Computed values

tetragonal rutile SnO2, nitrogen-on-oxygen substitution (N_O), spin-polarized, total moment 1 μB at charge state 0 and 0 μB at charge state -1 | DD-r2SCAN (remark: such values missed their lab check) | emission bandwidth at 0 K for hole capture by a center of charge -1: 0.52 eV
normal Zn-O bond close to the amorphous Al2O3/ZnO(11-20) interface, 0.1 Å into the ZnO from interface 1, total charge 0, reaction: Zn-O + H2 → Zn-H + H-O | RPBE (remark: one path at one site in one model; the reactants have a lower arrangement; not checked against measurements) | barrier for the forward reaction: 0.24 eV | reaction energy ΔE_r (E_FS − E_IS): -0.20 eV
gallium dangling bond back-bonded to three nitrogen atoms near the interface of SiO2 on polar GaN faces, 0.7 Å into the GaN from interface 1, the Ga face, (0001), of GaN against SiO2, total charge 0, reaction: among the atoms of Ga-F + H2O, a step that breaks Ga-O, Ga-F and O-H and forms Ga-O, Ga-O and F-H | HISS (remark: one path at one site in one model; a more direct path may be much lower; an end point may not be fully relaxed; may include a change elsewhere in the stack; not checked against measurements) | saddle-point energy measured from the neutral passivated site and a gas-phase H2O molecule at infinite separation: 0.12 eV
IrO2 in P4_2/mnm, No. 136, lithium-on-iridium substitution (Li_Ir), chemical-potential range limited by precipitation of the pure elements or by vacancies forming spontaneously, without other compounds as competing phases | optB86b-vdW on r2SCAN geometries (remark: not checked against measurements) | heat of solution of bulk lithium at the Ir-rich limit: -1.67 eV | heat of solution of bulk lithium at the O-rich limit: -4.50 eV